Calculated properties

Ru(0001) with a quarter monolayer of atomic oxygen adsorbed at hcp hollows in a (2×2) arrangement, surface Ru atom (bonded to O and 9 Ru, and to Zn of the adsorbate; 1.2 Å below the adsorbate-free surface's top heavy atom) beside intact adsorbed ZnEt2, adsorption density 0.57 nm⁻²
functional: PBEsol ΔSCF on r2SCAN+rVV10 geometries
remark: its lab check passed, but had no case like this; at best metastable, as a reacted form is lower
Ru 3d5/2 BE (vs. EF, one-point calibration to experiment): 279.99 eV
Ru 3d5/2 relative binding energy (substrate line set to zero): 0.00 eV